When Ge1 La1 Ru1 [No. 129] is calculated with PBEsol+DMFT, the maximum dynamically screened moment of a d shell in the paramagnetic state is 0.076 μB, the maximum instantaneous local moment of a d shell is 1.480 μB and the mass enhancement m*/m is 1.056.
When Co5 Pt2 Rh1 [No. 139] is calculated with PBEsol+DMFT, the maximum dynamically screened moment of a d shell in the paramagnetic state is 1.099 μB and the maximum instantaneous local moment of a d shell is 1.716 μB.